{"compound": "clean monoclinic HfO2(-111) surface", "system": "C atom (bonded to 3 H and N; C-N 1.49 Å) of intact adsorbed SiMe3(NMe2), coverage 0.76 per nm²", "method": "r²SCAN ΔSCF on r²SCAN+rVV10 geometries", "remark": "not checked against measurements", "binding-energy offset of the C 1s XPS peak from that of C bonded to 3 H and one N in gas-phase N-(trimethylsilyl)dimethylamine [eV]": -0.40, "initial-state contribution to the C 1s core-level shift relative to C bonded to 3 H and N in gas-phase SiMe3(NMe2) [eV]": 0.81, "screening part of the carbon 1s core-level shift measured from C with 3 H and one N as bonded neighbours in SiMe3(NMe2) vapour [eV]": -1.21}
{"compound": "electron-impact ion-pair formation of Xe⁺ and F⁻ from gas-phase XeF", "method": "ωB97M-V//ωB97X-D3(BJ)", "remark": "not checked against measurements", "thermodynamic threshold energy at 0 K [eV]": 8.87}
{"compound": "gas-phase dissociative electron capture by [HfF4(thf)] producing F⁻ and neutral [HfF3(thf)]", "system": "thf: tetrahydrofuran", "method": "PBE0-D3(BJ)//ωB97X-D3(BJ)", "remark": "not checked against measurements", "thermodynamic threshold energy at 0 K [eV]": 3.62}
{"compound": "gaseous Al(NHSiH2NHSiH2CH3)(CH3CH(CH3)O)(CH3)", "method": "ωB97X-D3(BJ)", "dipole moment μ [D]": 2.32}
{"compound": "diamond cubic elemental silicon", "space_group": "No. 227", "system": "Au–N complex (Au_Si–N_Si), charge 0, spin 1, about C3v symmetry, nucleus: Si with 4 Si at 2.35 to 2.36 Å, 7.7 Å from the atom with the most spin, mean of 6 alike", "method": "DD-PBE0 on HSE06 geometries", "remark": "the ground state is unsure; the isotropic part lacks core polarization", "²⁹Si a_iso [MHz]": -3.69, "silicon-29 dipolar hyperfine coupling constant (A∥ − A_iso)/2 [MHz]": -1.12}
{"compound": "amorphous In-Ga-Zn oxide (In:Ga:Zn = 1:1:2)", "system": "O atom (neighbours Ga at 1.87 Å (which has 4 O), Zn at 2.01 Å (4 O), Ga at 2.15 Å (5 O), In at 2.22 Å (5 O)), defect-free, quenched sample 3, 1 eV broadening, energy scale calibrated to ZnO's measured peak", "method": "r²SCAN with a full core hole", "remark": "such values missed their lab check; a learned potential made the glass", "onset energy of the oxygen K-edge NEXAFS spectrum at the 0.25 Mb level [eV]": 532.39, "O K-edge XAS centroid (528–548 eV) [eV]": 538.64, "O K-edge NEXAFS peak position (1st of 3) [eV]": 534.3, "O K-edge XAS peak position (peak 2 of 3) [eV]": 536.2, "O K-edge photoabsorption peak location (no. 3 of 3) [eV]": 538.1}
{"compound": "In-Ga-Zn oxide (amorphous, 4:1:1 metal atomic ratio)", "system": "In atom (neighbours O at 2.12, 2.14, 2.15 and 2.15 Å; H at 1.81 Å; nearest metal In at 3.17 Å; 1.81 Å from the defect) at interstitial H (charge -1; as H on metal; nearest metals In at 1.8 Å, In at 2.0 Å, In at 2.4 Å, In at 3.2 Å and In at 3.6 Å)", "method": "r²SCAN ΔSCF", "remark": "not checked against measurements; a learned potential made the glass; the structure isn't a minimum in HSE06; usually not the lowest form at this charge; includes a lasting rearrangement of the glass; without the cell's charged background, about 0.2 eV higher per unit of positive charge", "In 3d chemical shift in binding energy, referenced to the average of all In sites in the defect-free film [eV]": 0.17}
{"compound": "methylated amorphous SiO2 (a model of SiOCH), with 2.8 Si-CH3 and 1.4 OH per nm²", "system": "tricarbonyl(trimethylenemethane)ruthenium adsorbed on a full inhibitor layer of butylphosphonic acid (bound by BuPO3H2 + OH* → PC4H10O3* + H2O; 0.7 per nm²), 1.45 nm² cell", "method": "transition-state theory on HSE06-D3(BJ)//r²SCAN+rVV10", "remark": "not checked against measurements; one patch of a glass that a learned potential made; the slab may have a lower form; with estimated vibrations", "molecular desorption activation energy from the local Arrhenius slope at 250 °C [eV]": 0.55, "log10(k_des/s⁻¹) for molecular desorption at 150 °C": 11.0, "log10(k_des/s⁻¹) for molecular desorption at 250 °C": 12.2, "log10(k_des/s⁻¹) for molecular desorption at 350 °C": 13.1}
{"compound": "phenol adsorbed on bare TiN(100)", "system": "coverage 0.86 per nm², intact", "method": "vdW-DF2", "d_min(O_ads-Ti_surf) [Å]": 2.47}
{"compound": "reactant-side complex (gas-phase ligand exchange, MoF6 + AlCl3 → MoClF5 + AlCl2F)", "system": "singlet", "method": "ωB97X-D3(BJ)", "r(Mo–F) of the scissile bond [Å]": 1.94, "Mo-F MBO (bond broken on reaction)": 0.55, "r(Al–Cl) of the scissile bond [Å]": 2.10, "Al-Cl MBO (bond broken on reaction)": 1.17, "distance between the Mo and Cl atoms that become bonded in the reaction [Å]": 4.09, "bond order (Mayer) of the Mo–Cl bond formed on going from reactants to products": 0.03}
{"compound": "model 2 of the SiO2/Si3N4 interface", "system": "N atom (bonded to 3 Si at 1.70 to 1.75 Å; 6.5 Å into the amorphous Si3N4 from the interface) in a stack", "method": "r²SCAN ΔSCF on HSE06 geometries", "remark": "atoms' shifts narrowly missed their lab check; one small model of the interface", "core-level shift (CLS) of N 1s from its mean binding energy at interior sites of the amorphous Si3N4 [eV]": 0.30}
{"compound": "gas-phase formation of RhH(acac)(OH)(CO) from Rh(acac)(CO) and H2O via oxidative addition", "system": "acac: acetylacetonate", "method": "r²SCAN-D4//ωB97X-D3(BJ)", "remark": "the same calculation in ωB97M-V missed its lab check on transition metals' reaction enthalpies", "enthalpy change from reactants to products at 298 K [kJ/mol]": -57.8}
{"compound": "amorphous GaZnO_x (Ga/Zn = 1/5)", "system": "O atom (bonded to 1 Ga and 2 Zn; 2.40 Å from the defect) at interstitial H (charge -1; as a hydroxyl; nearest metals Zn at 2.4 Å, Zn at 2.4 Å, Zn at 2.4 Å, Ga at 2.9 Å and Zn at 2.9 Å)", "method": "DFT-r2SCAN", "remark": "such values missed their lab check; a learned potential made the glass; metals trap two of the electrons, and in HSE06 such forms are almost never as stable as charge +1", "¹⁷O quadrupole coupling C_Q (eQV_zz/h) [MHz]": 4.71, "EFG asymmetry parameter η": 0.12}
{"compound": "amorphous Ga2O3", "system": "O atom (neighbours Ga at 1.83 Å (which has 3 O), Ga at 1.85 Å (4 O), Ga at 1.85 Å (4 O); 3.69 Å from the defect) at an O vacancy holding one H (charge 0; as H on metal; the missing O was bonded to 3 Ga; nearest metals Ga at 1.7 Å, Ga at 1.8 Å, Ga at 2.4 Å, Ga at 3.0 Å and Ga at 3.2 Å)", "method": "DFT-r2SCAN", "remark": "not checked against measurements; a learned potential made the glass; this form is never the stable one in HSE06", "Fermi contact coupling A_iso of ¹⁷O [MHz]": -51.8, "smallest-magnitude ¹⁷O A-tensor principal component [MHz]": -35.5, "¹⁷O hyperfine principal value (intermediate in magnitude) [MHz]": -35.8, "¹⁷O HFC tensor principal value of greatest magnitude [MHz]": -84.0}
{"compound": "amorphous InGaZnO4 of low density (5.53 g/cm³)", "system": "O atom (bonded to 3 In and 1 Zn; 2.92 Å from the defect) at interstitial H (charge -1; as H on metal; nearest metals In at 1.8 Å, In at 2.1 Å, Zn at 2.9 Å, In at 3.4 Å and In at 3.5 Å)", "method": "DFT-r2SCAN", "remark": "such values missed their lab check; a learned potential made the glass; usually not the lowest form at this charge", "¹⁷O quadrupole coupling C_Q (eQV_zz/h) [MHz]": 1.05, "EFG asymmetry parameter η": 0.80}
{"compound": "bare RuAl(110)", "system": "N atom (in C8H24N4Ta; bonded to 2 C and Ta; N-C 1.45 to 1.46 Å, N-Ta 2.01 Å) of reacted Ta(NMe2)5 (split into C8H24N4Ta (on Al and Ru), C2H5N (on Al and Ru) and H (on Ru)), coverage 1.00 per nm²", "method": "RPBE ΔSCF on r²SCAN+rVV10 geometries", "remark": "its lab check passed, but had no case like this; other products may be lower", "BE(N 1s) relative to the Fermi edge with single-line experimental calibration [eV]": 398.38}
{"compound": "isolated system of one neutral beryllium atom and one neutral krypton atom", "system": "lowest electronic state found, relative to the separate atoms", "method": "scalar-relativistic PBE0", "remark": "not checked against measurements", "interaction energy ΔE_int at 0.35 Å [eV]": 900.3, "interaction energy ΔE_int at 0.4 Å [eV]": 654.3, "interaction energy ΔE_int at 0.45 Å [eV]": 479.8, "interaction energy ΔE_int at 0.5 Å [eV]": 357.7, "interaction energy ΔE_int at 0.6 Å [eV]": 211.0, "interaction energy ΔE_int at 0.7 Å [eV]": 134.2}
{"compound": "Sc7P3", "space_group": "No. 186", "method": "rev-vdW-DF2", "volume [Å3/atom]": 19.4}
{"compound": "In-Ga-Zn oxide (amorphous, 2:1:2 metal atomic ratio)", "system": "In atom (bonded to 6 O at 2.12 to 2.37 Å), defect-free, quenched sample 4", "method": "HSE06 on r²SCAN geometries", "remark": "such values missed their lab check, which had only other elements; a learned potential made the glass", "¹¹⁵In NQCC (C_Q) [MHz]": 267}
{"compound": "gaseous W(C2H4)(CO)5", "system": "name: pentacarbonyl(ethylene)tungsten", "method": "binary-encounter-Bethe (BEB) theory on Hartree-Fock orbitals with an ωB97M-V threshold", "remark": "not checked against measurements; its ionization threshold is unsure; Hartree-Fock's electronic state may differ from DFT's", "8 eV total electron ionisation (EI) cross-section [Å²]": 0.0564, "10 eV total electron ionisation (EI) cross-section [Å²]": 0.981, "12 eV total electron ionisation (EI) cross-section [Å²]": 2.07, "15 eV total electron ionisation (EI) cross-section [Å²]": 3.67, "20 eV total electron ionisation (EI) cross-section [Å²]": 7.06, "30 eV total electron ionisation (EI) cross-section [Å²]": 14.1}
{"compound": "the first transition state in the aqueous cleavage of the Si-O bond of SiF3-OSi(OH)2F (a cluster model of SiO2) by OH⁻", "system": "3 further explicit waters, etchant at 1 mol/L, associative path; at this point: Si-O forms", "method": "ωB97M-V/SMD//B3LYP-D4", "remark": "the vibrations don't confirm a saddle", "Wiberg bond index of the Si–O bond to the leaving group": 0.80, "net atomic charge of the silicon centre from intrinsic atomic orbitals [e]": 2.11, "q_IAO(leaving O) [e]": -1.03, "Si-O WBO (bond being formed)": 0.09}
{"compound": "reaction Rh(CH3C(O)CHC(CH2)O)(acac)* → Rh(acac)* + CH3C(O)CHC(CH2)O* on Rh(111) precovered with 2.5 I per nm²", "system": "1.57 nm² cell, acac: acetylacetonate", "method": "RPBE//rev-vdW-DF2", "remark": "DFT didn't follow the whole path", "intrinsic activation energy of the surface step, from the adsorbed reactant [eV]": 1.00, "reverse barrier referenced to the products adsorbed separately [eV]": 0.96}
{"compound": "tungsten monocarbide (WC)", "space_group": "No. 187", "system": "Ru-for-W substitution (Ru_W)", "method": "DFT-r2SCAN", "Ru Bader charge [e]": 0.55, "μ(Ru) [μ_B]": 0.0, "relaxation volume [Å^3]": -1.5, "d_min(Ru-C) [Å]": 2.20, "d_min(Ru-W) [Å]": 2.83}
{"compound": "single niobium adatom on suspended monolayer ZrS2 (1T polytype) without defects", "system": "at the transition state for passing through", "method": "r²SCAN+rVV10", "atom-to-midplane distance of the sheet [Å]": 0.17, "net Bader charge of Nb [e]": 1.40, "Hirshfeld atomic spin moment, Nb [μ_B]": 0.43, "total spin magnetic moment [μ_B]": 1, "d_min(Nb–S) [Å]": 2.37, "d_min(Nb–Zr) [Å]": 2.81}